Calculated properties

## gaseous CuCp(CNMe), name: (cyclopentadienyl)(methyl isocyanide)copper
ωB97X-D3(BJ) results
Hirshfeld charge on the Cu atom: 0.34 e
Hirshfeld charge on the cyclopentadienyl ligand: -0.43 e
Hirshfeld charge on the methyl isocyanide ligand: 0.09 e

## gaseous Cu(nacnac)(CO)⁺, doublet, cation of: carbonyl(N,N'-dimethyl-2,4-pentanediiminato)copper
ωB97X-D3(BJ) results
Hirshfeld charge on the Cu atom: 0.42 e
Hirshfeld charge on the N,N'-dimethyl-2,4-pentanediiminato ligand: 0.51 e
Hirshfeld charge on the carbonyl ligand: 0.07 e
Hirshfeld spin population on the Cu atom: 0.03
Hirshfeld spin population on the N,N'-dimethyl-2,4-pentanediiminato ligand: 0.96
Hirshfeld spin population on the carbonyl ligand: 0.00

## gaseous CuCp(PMe3)⁺, doublet, cation of: (cyclopentadienyl)(trimethylphosphine)copper
ωB97X-D3(BJ) results
Hirshfeld charge on the Cu atom: 0.43 e
Hirshfeld charge on the cyclopentadienyl ligand: 0.17 e
Hirshfeld charge on the trimethylphosphine ligand: 0.40 e
Hirshfeld spin population on the Cu atom: 0.32
Hirshfeld spin population on the cyclopentadienyl ligand: 0.66
Hirshfeld spin population on the trimethylphosphine ligand: 0.03

## gaseous CuHCl⁻, singlet, anion of: chlorohydridocopper
ωB97X-D3(BJ) results
Hirshfeld charge on the Cu atom: -0.09 e
Hirshfeld charge on the H atom: -0.33 e
Hirshfeld charge on the Cl atom: -0.59 e

## gaseous CuF(OH), name: fluoro(hydroxo)copper
ωB97X-D3(BJ) results
Hirshfeld charge on the Cu atom: 0.65 e
Hirshfeld charge on the F atom: -0.42 e
Hirshfeld charge on the hydroxo ligand: -0.23 e
Hirshfeld spin population on the Cu atom: 0.61
Hirshfeld spin population on the F atom: 0.09
Hirshfeld spin population on the hydroxo ligand: 0.30

## gaseous Cu(thd)⁺, doublet, cation of: (2,2,6,6-tetramethyl-3,5-heptanedionato)copper
ωB97X-D3(BJ) results
Hirshfeld charge on the Cu atom: 0.83 e
Hirshfeld charge on the 2,2,6,6-tetramethyl-3,5-heptanedionato ligand: 0.17 e
Hirshfeld spin population on the Cu atom: 0.52
Hirshfeld spin population on the 2,2,6,6-tetramethyl-3,5-heptanedionato ligand: 0.48

## gaseous Cu(acac)(NH3)⁺, doublet, cation of: (acetylacetonato)(ammine)copper
ωB97X-D3(BJ) results
Hirshfeld charge on the Cu atom: 0.72 e
Hirshfeld charge on the acetylacetonato ligand: -0.03 e
Hirshfeld charge on the ammine ligand: 0.30 e
Hirshfeld spin population on the Cu atom: 0.64
Hirshfeld spin population on the acetylacetonato ligand: 0.33
Hirshfeld spin population on the ammine ligand: 0.03

## gaseous Cu(OEt)⁻, doublet, anion of: ethoxocopper
ωB97X-D3(BJ) results
Hirshfeld charge on the Cu atom: -0.35 e
Hirshfeld charge on the ethoxo ligand: -0.65 e
Hirshfeld spin population on the Cu atom: 0.92
Hirshfeld spin population on the ethoxo ligand: 0.08

## gaseous Cu(acac)(PH3)⁺, doublet, cation of: (acetylacetonato)(phosphine)copper
ωB97X-D3(BJ) results
Hirshfeld charge on the Cu atom: 0.64 e
Hirshfeld charge on the acetylacetonato ligand: 0.00 e
Hirshfeld charge on the phosphine ligand: 0.36 e
Hirshfeld spin population on the Cu atom: 0.61
Hirshfeld spin population on the acetylacetonato ligand: 0.36
Hirshfeld spin population on the phosphine ligand: 0.03

## gaseous CuCl(CO)⁻, doublet, anion of: carbonylchlorocopper
ωB97X-D3(BJ) results
Hirshfeld charge on the Cu atom: 0.11 e
Hirshfeld charge on the Cl atom: -0.56 e
Hirshfeld charge on the carbonyl ligand: -0.56 e
Hirshfeld spin population on the Cu atom: 0.22
Hirshfeld spin population on the Cl atom: 0.02
Hirshfeld spin population on the carbonyl ligand: 0.76

## gaseous CuH(hfac)⁻, singlet, anion of: (hexafluoroacetylacetonato)hydridocopper
ωB97X-D3(BJ) results
Hirshfeld charge on the Cu atom: 0.05 e
Hirshfeld charge on the lone H on the central Cu: -0.31 e
Hirshfeld charge on the hexafluoroacetylacetonato ligand: -0.74 e

## gaseous CuCl(OH), name: chloro(hydroxo)copper
ωB97X-D3(BJ) results
Hirshfeld charge on the Cu atom: 0.57 e
Hirshfeld charge on the Cl atom: -0.35 e
Hirshfeld charge on the hydroxo ligand: -0.22 e
Hirshfeld spin population on the Cu atom: 0.55
Hirshfeld spin population on the Cl atom: 0.12
Hirshfeld spin population on the hydroxo ligand: 0.33

## gaseous CuMe2⁻, singlet, anion of: dimethylcopper
ωB97X-D3(BJ) results
Hirshfeld charge on the Cu atom: 0.10 e
Hirshfeld charge on each methyl ligand: -0.55 e

## gaseous CuF⁻, doublet, anion of: copper monofluoride
ωB97X-D3(BJ) results
Hirshfeld charge on the Cu atom: -0.44 e
Hirshfeld charge on the F atom: -0.56 e
Hirshfeld spin population on the Cu atom: 0.95
Hirshfeld spin population on the F atom: 0.05

## gaseous CuCl(N2)⁺, doublet, cation of: chloro(dinitrogen)copper
ωB97X-D3(BJ) results
Hirshfeld charge on the Cu atom: 0.66 e
Hirshfeld charge on the Cl atom: 0.14 e
Hirshfeld charge on the dinitrogen ligand: 0.20 e
Hirshfeld spin population on the Cu atom: 0.27
Hirshfeld spin population on the Cl atom: 0.72
Hirshfeld spin population on the dinitrogen ligand: 0.01

## gaseous CuCl(CO), name: carbonylchlorocopper
ωB97X-D3(BJ) results
Hirshfeld charge on the Cu atom: 0.38 e
Hirshfeld charge on the Cl atom: -0.43 e
Hirshfeld charge on the carbonyl ligand: 0.05 e

## gaseous Cu(OH)(Me-amd)⁻, singlet, rearranged, anion of: (N,N'-dimethylacetamidinato)(hydroxo)copper
ωB97X-D3(BJ) results
Hirshfeld charge on the Cu atom: 0.23 e

## gaseous CuCl(NCMe)⁺, doublet, cation of: (acetonitrile)chlorocopper
ωB97X-D3(BJ) results
Hirshfeld charge on the Cu atom: 0.68 e
Hirshfeld charge on the Cl atom: 0.01 e
Hirshfeld charge on the acetonitrile ligand: 0.31 e
Hirshfeld spin population on the Cu atom: 0.43
Hirshfeld spin population on the Cl atom: 0.55
Hirshfeld spin population on the acetonitrile ligand: 0.02

## gaseous CuCp(SMe2), name: (cyclopentadienyl)(dimethyl sulfide)copper
ωB97X-D3(BJ) results
Hirshfeld charge on the Cu atom: 0.29 e
Hirshfeld charge on the cyclopentadienyl ligand: -0.46 e
Hirshfeld charge on the dimethyl sulfide ligand: 0.17 e

## gaseous Cu(OH)2, name: dihydroxocopper
ωB97X-D3(BJ) results
Hirshfeld charge on the Cu atom: 0.60 e
Hirshfeld charge on each hydroxo ligand: -0.30 e
Hirshfeld spin population on the Cu atom: 0.57
Hirshfeld spin population on each hydroxo ligand: 0.22

## gaseous CuCl⁻, doublet, anion of: copper monochloride
ωB97X-D3(BJ) results
Hirshfeld charge on the Cu atom: -0.41 e
Hirshfeld charge on the Cl atom: -0.59 e
Hirshfeld spin population on the Cu atom: 0.94
Hirshfeld spin population on the Cl atom: 0.07

## gaseous CuCl, name: copper monochloride
ωB97X-D3(BJ) results
Hirshfeld charge on the Cu atom: 0.42 e
Hirshfeld charge on the Cl atom: -0.42 e

## gaseous Cu(CO)2⁻, triplet, anion of: dicarbonylcopper
ωB97X-D3(BJ) results
Hirshfeld charge on the Cu atom: 0.02 e
Hirshfeld charge on each carbonyl ligand: -0.51 e
Hirshfeld spin population on the Cu atom: 0.53
Hirshfeld spin population on each carbonyl ligand: 0.73

## gaseous Cu(NH3)⁺, singlet, cation of: amminecopper
ωB97X-D3(BJ) results
Hirshfeld charge on the Cu atom: 0.68 e
Hirshfeld charge on the ammine ligand: 0.32 e